{"formula": "PdAlO2", "sg": "P63/mmc", "xc": "optPBE-vdW", "volume [Å³/atom]": 10.7}